First-principles data

At the r2SCAN on HSE06 geometries level, C on O's site next to a vacancy of O in HfO2 [Pca21] (charge +3, spin 1/2, on the O site with 3 Hf at a mean 2.10 Å and the O site with 4 Hf at a mean 2.18 Å, about C1 symmetry, nucleus: Hf with 7 O at 2.03 to 2.26 Å, 4.72 Å from the atom with the most spin) (remark: the electron may be partly the host's own; the isotropic part lacks core polarization) shows an isotropic ¹⁷⁷Hf hyperfine coupling a of 14.6 MHz and an axial ¹⁷⁷Hf hyperfine coupling b (A∥ = a + 2b) of 0.75 MHz. At the r2SCAN on HSE06 geometries level, Al(Zr)-F(O) in ordered Hf0.5Zr0.5O2 [Pc, monoclinic] (polar orthorhombic phase, Hf and Zr in alternate (001) planes, charge -1, spin 1/2, on the O site with 1 Hf and 2 Zr at a mean 2.11 Å, about C1 symmetry, nucleus: Hf with 7 O at 2.05 to 2.25 Å, 3.44 Å from the atom with the most spin) (remark: hardly checked against measurements for such a metal; the isotropic part lacks core polarization) shows an isotropic ¹⁷⁷Hf hyperfine coupling a of 28.0 MHz and an axial ¹⁷⁷Hf hyperfine coupling b (A∥ = a + 2b) of -0.76 MHz. According to r2SCAN on HSE06 geometries, F(O)-Hf(Y) in bixbyite Y2O3 (charge -1, spin 1/2, on the Y site with 6 O at a mean 2.28 Å, about C1 symmetry, nucleus: Hf with 5 O at 2.05 to 2.43 Å, part of the defect, 3.96 Å from the atom with the most spin) (remark: hardly checked against measurements for such a metal; the isotropic part lacks core polarization) has an isotropic ¹⁷⁷Hf hyperfine coupling a of 0.69 MHz and an axial ¹⁷⁷Hf hyperfine coupling b (A∥ = a + 2b) of 0.20 MHz. According to DD-PBE0 on HSE06 geometries, F(O)-V(O) in zircon-type HfSiO4 (charge 0, spin 1/2, about Cs symmetry, nucleus: Hf with 7 O at 2.08 to 2.27 Å, 2.98 Å from the atom with the most spin) (remark: hardly checked against measurements for such a metal; this charge is never the stable one; the orbital term is left out, and may be large; the isotropic part lacks core polarization) has an isotropic ¹⁷⁷Hf hyperfine coupling a of 46.0 MHz and an axial ¹⁷⁷Hf hyperfine coupling b (A∥ = a + 2b) of 2.67 MHz.